{"formula": "FrAuS", "sg": "Cmcm", "xc": "r2SCAN", "static dielectric constant ε0": 8.2}